Relaxed structures from a DFT study of an N vacancy near the interface of Si3N4 on Si(111)

They can include metastable forms and reference structures, such as a clean host or a free molecule. Learned potentials proposed many of the starting structures, and made any amorphous part.

A periodic cell (H50N165Si344, charge +1), relaxed in HSE06:
559
Lattice="11.5491 13.3358 0 -11.5491 13.3358 0 -0.9832 0.6514 26.3475" pbc="T T T"
Si -4.116 19.841 0.448
Si 1.61 3.393 0.499
Si -4.114 6.507 0.458
Si -0.403 6.694 0.458
Si 1.612 16.72 0.498
Si -0.403 20.018 0.465
Si 3.608 6.927 0.569
Si 1.779 10.189 0.636
Si 3.613 20.259 0.57
Si -5.857 10.205 0.711
Si 5.687 10.204 0.713
Si -0.329 13.65 0.729
Si 11.225 13.656 0.735
Si -6.264 16.937 0.703
Si 5.283 16.936 0.708
Si 1.778 23.52 0.657
Si -8.056 13.526 0.773
Si 3.49 13.52 0.759
Si -2.226 10.236 0.926
Si -2.227 23.571 0.929
Si -2.202 3.392 0.997
Si -2.2 16.722 0.986
Si -4.059 13.521 1.149
Si 1.641 5.693 1.188
Si 7.481 13.517 1.15
Si 1.646 19.02 1.185
Si -0.228 9.004 1.259
Si -0.231 22.332 1.262
Si -4.069 8.852 1.396
Si 7.477 8.851 1.39
Si 3.679 9.107 1.45
Si -7.863 9.104 1.451
Si -9.972 12.4 1.494
Si -6.078 12.402 1.55
Si 1.575 12.399 1.49
Si -6.103 19.101 1.522
Si 5.448 19.099 1.529
Si -2.215 5.671 1.592
Si 5.462 12.4 1.555
Si -8.059 15.725 1.568
Si 3.491 15.716 1.567
Si -4.279 15.814 1.607
Si 7.266 15.812 1.612
Si -2.219 19 1.585
Si -0.223 2.42 1.724
Si -0.222 15.748 1.717
Si -2.114 12.421 1.803
Si 9.432 12.426 1.798
Si 1.669 5.7 3.677
Si -0.22 9.019 3.72
Si 1.674 19.027 3.667
Si -0.22 22.352 3.716
Si -4.095 8.983 3.8
Si 7.451 8.984 3.793
Si 3.634 9.061 3.817
Si 3.642 22.393 3.814
Si -2.193 5.719 3.934
Si -9.913 12.399 3.866
Si -6.056 12.408 3.893
Si 1.632 12.397 3.867
Si 5.48 12.408 3.899
Si -7.989 15.729 3.914
Si 3.558 15.722 3.916
Si -4.154 15.756 3.946
Si -2.194 19.05 3.925
Si -6.035 19.089 3.886
Si 5.516 19.086 3.893
Si -0.243 2.395 4.037
Si -0.241 15.718 4.028
Si 7.384 15.755 3.955
Si -2.117 12.39 4.087
Si 9.428 12.396 4.081
Si 1.7 21.243 4.533
Si 3.57 4.626 4.631
Si 1.694 7.914 4.55
Si -2.143 7.955 4.629
Si -4.116 11.246 4.615
Si -7.97 11.274 4.616
Si 3.569 11.274 4.63
Si 7.425 11.251 4.602
Si 3.572 17.956 4.633
Si -2.145 21.287 4.616
Si -0.229 4.645 4.673
Si -6.019 7.958 4.682
Si 5.526 7.96 4.675
Si -0.209 11.21 4.7
Si -9.875 14.598 4.744
Si -6.059 14.625 4.705
Si 5.481 14.62 4.728
Si -4.127 17.964 4.709
Si -0.227 17.967 4.651
Si 7.423 17.965 4.719
Si -0.211 24.548 4.682
Si -2.21 14.639 4.759
Si 1.674 14.592 4.752
Si 9.334 14.645 4.755
Si 1.699 21.246 6.928
Si -0.256 4.631 7.048
Si -2.165 7.946 6.998
Si 1.693 7.921 6.954
Si -6.028 7.957 7.036
Si 5.517 7.958 7.029
Si -7.949 11.274 6.961
Si -4.123 11.273 6.995
Si -0.226 11.269 7.047
Si 3.584 11.275 6.98
Si 7.413 11.279 6.979
Si -7.963 17.941 7.018
Si -0.253 17.946 7.017
Si 3.59 17.937 7.022
Si -2.165 21.278 6.98
Si -0.229 24.607 7.021
Si -4.106 4.62 7.064
Si -9.872 14.609 7.088
Si -6.036 14.622 7.054
Si -2.203 14.615 7.111
Si 1.678 14.606 7.101
Si 5.496 14.616 7.087
Si 9.337 14.624 7.104
Si -4.104 17.953 7.051
Si -2.181 10.17 7.749
Si -2.191 23.512 7.707
Si 1.697 23.48 7.718
Si 1.656 3.513 7.848
Si -4.106 6.845 7.804
Si 3.608 6.813 7.803
Si -0.231 6.855 7.807
Si 1.693 10.148 7.77
Si -6.04 10.185 7.814
Si 5.499 10.186 7.807
Si -11.81 13.513 7.84
Si -7.937 13.472 7.798
Si -6.018 16.849 7.847
Si 3.609 20.147 7.803
Si -4.106 20.178 7.783
Si -0.228 20.164 7.755
Si -2.187 3.506 7.875
Si -4.14 13.49 7.87
Si -0.251 13.509 7.869
Si 3.592 13.46 7.85
Si 7.406 13.489 7.873
Si -2.185 16.836 7.863
Si 1.658 16.848 7.852
Si 5.531 16.848 7.867
Si -2.188 23.515 10.029
Si 1.698 23.513 10.041
Si -2.178 10.173 10.081
Si 1.697 10.181 10.109
Si -7.921 13.461 10.13
Si -4.124 20.161 10.13
Si -0.225 20.153 10.102
Si 1.644 3.513 10.221
Si -4.126 6.832 10.156
Si 3.629 6.779 10.172
Si -0.231 6.859 10.172
Si -6.039 10.185 10.181
Si 5.499 10.183 10.173
Si 3.593 13.444 10.201
Si -11.805 13.547 10.211
Si -0.249 13.545 10.248
Si -5.985 16.841 10.228
Si -2.201 16.813 10.238
Si 1.648 16.856 10.229
Si 3.631 20.121 10.172
Si -2.201 3.482 10.252
Si -4.155 13.484 10.262
Si 7.398 13.481 10.267
Si 5.567 16.843 10.253
Si -0.243 22.411 10.712
Si -7.981 9.024 10.842
Si -7.938 15.693 10.828
Si 3.61 15.694 10.845
Si -4.091 22.399 10.822
Si -2.185 5.744 10.893
Si 3.577 9.007 10.873
Si -4.087 9.062 10.877
Si -0.23 9.119 10.865
Si -9.855 12.393 10.877
Si -2.181 12.372 10.885
Si 9.373 12.364 10.883
Si -2.183 19.074 10.864
Si 1.685 5.746 11.004
Si 1.661 12.37 11.018
Si 1.69 19.092 11.012
Si -0.277 2.437 11.116
Si -6.078 12.364 11.117
Si 5.472 12.356 11.126
Si -4.109 15.69 11.147
Si -0.274 15.784 11.123
Si -5.99 19.05 11.085
Si 5.554 19.059 11.111
Si 7.448 15.683 11.167
Si -0.263 22.417 12.999
Si -7.949 15.689 13.125
Si 3.602 15.696 13.14
Si -4.12 22.419 13.135
Si -2.176 5.805 13.212
Si 3.523 8.998 13.199
Si -4.127 9.08 13.203
Si -0.25 9.175 13.198
Si 9.385 12.342 13.205
Si -2.188 12.378 13.197
Si -9.877 12.451 13.214
Si -2.182 19.138 13.183
Si 3.487 22.382 13.155
Si 1.774 5.78 13.381
Si 1.617 12.422 13.407
Si 1.781 19.145 13.4
Si -5.931 19.035 13.523
Si -0.297 2.554 13.55
Si -6.156 12.325 13.553
Si 5.403 12.31 13.562
Si 7.469 15.638 13.641
Si -4.112 15.66 13.613
Si -0.305 15.915 13.554
Si 5.603 19.075 13.554
Si -2.144 8.045 13.928
Si -2.163 21.378 13.869
Si -0.195 24.589 13.889
Si 5.52 8.03 13.993
Si -6.104 8.094 14.014
Si 7.458 11.243 14.015
Si -4.103 11.266 14.023
Si -9.879 14.701 14.031
Si 1.578 8.013 14.129
Si 1.668 14.721 14.057
Si -7.896 17.815 14.077
Si 3.654 17.826 14.092
Si 1.54 21.401 14.078
Si -0.241 4.995 14.209
Si -8.16 11.122 14.176
Si 3.413 11.07 14.21
Si -0.32 11.361 14.213
Si -0.244 18.373 14.205
Si -3.909 4.654 14.34
Si 9.533 14.395 14.299
Si -2.074 14.454 14.256
Si 5.316 14.55 14.344
Si -6.238 14.559 14.338
Si -3.895 17.981 14.326
H 7.638 11.033 15.485
H -3.914 11.093 15.494
N -1.752 8.2 15.639
N -6.173 8.69 15.638
N -1.87 21.554 15.591
N 0.149 24.557 15.627
N 5.61 8.525 15.677
N -9.593 14.806 15.739
N -8 17.23 15.686
N 3.55 17.231 15.697
N -0.522 5.806 15.835
N 3.23 10.271 15.84
N -8.549 10.456 15.816
N -1.799 13.688 15.83
N 1.949 14.832 15.765
H -4.425 15.448 15.799
H 7.112 15.479 15.799
N -0.542 19.21 15.818
N 1.036 21.769 15.796
N 1.22 8.193 15.924
N 9.854 13.581 15.86
H -2.156 22.46 15.947
N -3.452 4.792 16.034
H -2.049 9.084 16.037
N -3.435 18.116 16.019
N -6.77 14.591 16.068
N 4.778 14.569 16.074
H -5.431 8.338 16.237
H -5.121 21.532 16.18
Si -8.206 15.597 16.306
Si 3.353 15.601 16.318
Si -0.421 20.951 16.309
Si 1.33 23.443 16.321
Si -0.354 7.517 16.369
Si -0.708 12.37 16.433
H -10.012 14.135 16.386
H 1.578 14.09 16.36
Si -1.831 4.97 16.641
Si 4.606 9.518 16.581
Si -7.254 9.572 16.635
Si -1.82 18.342 16.641
H -0.306 3.143 16.678
H -0.27 16.526 16.676
Si -0.574 25.731 16.662
Si 2.07 9.407 16.816
N -4.367 15.554 16.809
N 7.163 15.582 16.81
N -1.277 3.354 16.865
N -1.237 16.738 16.882
Si -2.823 13.417 17.186
Si 8.781 13.368 17.202
N -4.532 13.02 17.28
N 7.06 13.018 17.263
Si -4.41 17.253 17.252
Si 7.112 17.273 17.267
Si -7.484 17.732 17.269
Si 4.043 17.746 17.287
H 3.442 7.53 17.449
Si -5.615 14.491 17.377
Si 5.948 14.496 17.375
H -3.335 7.881 17.521
H 3.558 12.399 17.474
N 0.634 12.879 17.517
N -5.88 17.935 17.494
N 5.647 17.96 17.513
H 3.232 20.963 17.523
H -3.364 21.243 17.522
H 2.067 5.476 17.62
N -1.92 11.909 17.566
H -8.032 12.414 17.582
N 3.557 8.536 17.682
N 5.33 10.514 17.72
N -6.336 10.57 17.687
N -10.89 13.056 17.729
H 2.013 18.771 17.679
N -1.866 25.251 17.676
N 3.654 21.845 17.801
N -8.284 16.239 17.888
N 3.274 16.231 17.896
N 2.999 5.581 18.006
N 1.089 10.253 17.961
Si -4.944 11.506 18.039
H 0.304 13.731 17.97
N 2.951 18.879 18.045
N -0.707 21.497 18.043
N 0.994 23.738 18.022
N -0.674 8.086 18.081
Si 6.683 11.524 18.058
N -1.995 19.16 18.15
N -1.977 5.785 18.152
H -11.24 13.881 18.208
Si -1.907 2.706 18.306
Si -1.871 16.046 18.301
Si -2.269 7.408 18.396
N 3.24 12.1 18.388
N -2.133 14.368 18.437
Si -2.277 20.788 18.381
N -3.701 10.354 18.506
N -8.327 12.156 18.517
N 9.387 14.37 18.451
N -3.659 23.698 18.535
Si 1.571 11.862 18.579
N -3.352 16.939 18.638
N -3.377 3.604 18.651
Si -9.992 11.934 18.713
H -1.497 5.348 18.93
H -1.53 18.719 18.934
Si 0.076 9.301 19.039
N -6.424 14.773 19.013
N 5.135 14.781 19.009
Si 0.098 22.671 19.039
Si -2.307 11.228 19.069
H 0.144 3.512 19.176
Si -7.098 11.152 19.187
Si 4.48 11.185 19.154
H 0.15 16.868 19.193
Si -2.274 24.553 19.152
Si -7.111 8.383 19.305
Si 4.41 8.431 19.307
N -5.456 21.459 19.325
N -5.418 8.108 19.363
Si -7.786 15.902 19.449
N -0.601 2.889 19.451
N -5.66 12.059 19.493
N 5.899 12.092 19.462
H -4.207 14.43 19.529
H 7.326 14.4 19.535
Si 3.768 15.907 19.455
N -0.58 16.222 19.459
Si 3.088 5.585 19.732
Si -4.201 9.248 19.659
Si -4.214 22.592 19.657
Si 3.088 18.918 19.755
N -1.187 10.18 19.948
Si -2.853 14.005 19.935
H -9.905 15.079 19.927
H 1.62 15.153 19.901
N -3.07 7.774 19.983
Si 8.686 14 19.955
N -3.107 21.121 19.974
N -1.189 23.486 20.012
N 3.681 7.163 20.103
Si -3.758 4.174 20.183
N 4.09 9.85 20.224
Si -5.973 13.582 20.163
Si 5.604 13.61 20.161
Si -3.748 17.506 20.168
N 3.716 20.464 20.161
N -4.937 5.413 20.299
N -7.422 9.812 20.272
N 1.531 11.95 20.331
N -2.952 12.324 20.264
N 8.593 12.323 20.318
N -7.478 17.515 20.26
N 4.072 17.502 20.28
N -4.937 18.746 20.278
N 1.173 8.991 20.351
N -10.045 11.963 20.446
Si -4.746 20.35 20.446
N 1.191 22.333 20.354
N 1.542 6.098 20.537
Si -4.72 7.014 20.472
N -9.104 15.335 20.496
N 2.438 15.321 20.48
N 1.538 19.44 20.546
Si 2.187 7.685 20.84
H -2.47 7.882 20.807
Si 2.209 21.024 20.839
H -2.514 21.227 20.804
N -2.264 4.523 20.938
N -2.258 17.856 20.933
Si -1.179 3.156 21.024
Si -1.172 16.484 21.028
N -4.348 9.931 21.193
N 7.177 9.933 21.192
N 4.378 12.952 21.226
N -2.377 15.145 21.157
N 9.164 15.15 21.163
N -4.773 16.571 21.222
N 6.773 16.575 21.241
Si -6.034 17.748 21.219
Si 5.511 17.753 21.234
Si 1.347 10.511 21.32
N -7.182 12.968 21.26
Si 1.363 23.819 21.374
Si -8.783 12.514 21.617
Si 2.762 12.537 21.554
N -4.969 13.98 21.552
N 6.57 13.997 21.566
Si -1.341 10.123 21.745
Si 7.741 11.534 21.707
Si -3.824 11.552 21.67
N 0.335 3.916 21.796
N 0.354 17.241 21.799
Si -1.329 23.419 21.786
Si 0.665 5.573 21.909
Si 0.679 18.904 21.915
Si -7.783 9.65 22.037
Si 3.741 9.671 22.025
Si -3.936 15.291 21.966
Si 7.61 15.301 21.985
N -5.014 7.356 22.142
N -5.046 20.693 22.118
Si -9.47 15.305 22.211
Si 2.06 15.318 22.195
N -8.807 10.94 22.335
N 2.718 10.964 22.286
N 2.729 8.27 22.369
N 2.721 21.604 22.385
Si -2.117 5.044 22.525
N -0.838 6.215 22.518
Si -4.945 8.981 22.532
N 0.142 10.473 22.476
Si -2.115 18.375 22.521
N -0.827 19.531 22.531
Si -4.969 22.315 22.524
N 0.15 23.763 22.523
N -2.437 11.183 22.555
Si -6.059 13.142 22.562
Si 5.483 13.135 22.552
N -2.434 24.476 22.59
N -1.93 8.717 22.723
N 2.422 13.688 22.722
N -1.94 22.014 22.747
N -9.119 13.685 22.765
N -6.352 18.32 22.863
N 5.195 18.323 22.879
N 5.063 9.578 23.034
N -5.023 11.887 22.98
N 6.531 11.892 22.988
H 2.601 5.495 23.127
N -6.467 9.55 23.06
H 2.616 18.828 23.121
N -10.943 15.261 23.194
N 0.595 15.252 23.192
N 3.325 16.034 23.246
N -3.485 5.519 23.324
N 1.684 5.905 23.282
N -8.211 16.035 23.251
N -3.485 18.864 23.311
N 1.695 19.224 23.293
N -1.601 3.608 23.393
Si -5.085 6.117 23.394
N -1.6 16.939 23.386
Si -5.087 19.452 23.379
Si 0.097 3.525 23.496
Si 0.099 16.857 23.498
Si -1.067 7.496 23.637
N -3.74 15.238 23.663
N 7.809 15.239 23.68
Si -1.063 20.802 23.655
Si 1.967 7.561 23.775
Si -2.643 9.942 23.753
Si 1.973 20.882 23.782
Si -2.654 23.233 23.779
N -6.58 13.912 24.004
N 4.951 13.901 23.989
Si -8.246 14.418 24.027
Si 3.286 14.41 24.003
Si -7.146 17.19 24.004
Si 4.392 17.186 24.007
N 0.423 8.239 24.103
N -4.253 9.544 24.056
Si 0.184 9.976 24.142
Si -5.598 10.658 24.058
Si 5.942 10.661 24.057
N 0.422 21.54 24.14
N -4.28 22.861 24.054
Si 0.18 23.273 24.182
Si -2.423 2.675 24.591
Si -5.189 14.863 24.561
Si 6.347 14.85 24.559
Si -2.425 16.002 24.581
N -1.383 10.188 24.872
H 2.009 11.232 24.95
Si 0.585 15.041 24.898
Si -10.955 15.054 24.904
N -5.943 16.321 24.879
N 5.591 16.306 24.879
N -1.395 23.48 24.902
Si -3.186 5.714 25.005
H 3.893 7.988 24.969
H -9.55 11.206 24.96
Si -3.194 19.042 24.999
H 3.894 21.339 24.971
N -1.859 6.89 25.12
N -4.814 19.793 25.142
N -1.865 20.208 25.132
N 0.632 3.497 25.165
N -4.807 6.46 25.155
N 2.954 7.662 25.171
N 1.123 10.847 25.247
H 4.943 12.248 25.214
H -6.586 12.253 25.218
N 0.629 16.819 25.166
H -5.261 16.993 25.223
H 6.274 16.977 25.225
N 2.964 20.991 25.177
H -1.426 11.104 25.299
N -1.201 14.805 25.349
H -8.17 18.907 25.321
H 3.394 18.913 25.325
N 1.114 24.166 25.27
H -1.441 24.403 25.313
N -1.193 1.48 25.357
N 5.065 11.248 25.374
N -6.469 11.252 25.377
N -9.381 14.334 25.384
N 2.16 14.316 25.367
N -7.662 18.034 25.39
N 3.884 18.03 25.397
N -2.999 4.046 25.596
H -3.882 13.324 25.608
H 7.651 13.308 25.61
N -3.004 17.374 25.584
H -3.403 11.271 25.837
H 8.144 11.265 25.836
N -4.475 14.102 25.864
N 7.044 14.075 25.861
